Computed values

r2SCAN run on hexagonal lithium phosphide (P6_3/mmc, No. 194), with +2% equibiaxial strain applied parallel to (0001) finished: theoretical largest energy gap near the Fermi level = 1.194 eV, theoretical energy gap between occupied and unoccupied states = 1.194 eV